We ran DFT-r2SCAN on W substituting for Mo in Ti2MoPd [P4/mmm] (1 in 8) and found that its electronic density of states near the Fermi level (within about 0.4 eV) is 0.697 states/eV per atom.
When S substituting for N in Zr2InN [P63/mmc] (1 in 8) is calculated with MS0, the electronic density of states near the Fermi level (within about 0.4 eV) is 0.398 states/eV per atom.
We ran HISS on Cu22Zn2Zr3Mg9 [P31m, #157] (far pair) and found that its electronic density of states near the Fermi level (within about 0.4 eV) is 0.321 states/eV per atom.
When AlIrFeNb [F-43m, #216] is calculated with DFT (LDA), the electronic density of states near the Fermi level (within about 0.4 eV) is 0.610 states/eV per atom, the spin polarisation of the electronic states near the Fermi level is 61.52 % and the maximum site-projected spin moment is 0.962 μ_B.